DFT results

DFT-LDA run on Na2Bi2SeS3 (Imm2) (remark: doubtful: the cell and its end members may not have kept one structure) finished: mixing energy relative to NaBiS₂ and NaBiSe₂ in the I41/amd structure = 8.510 meV/atom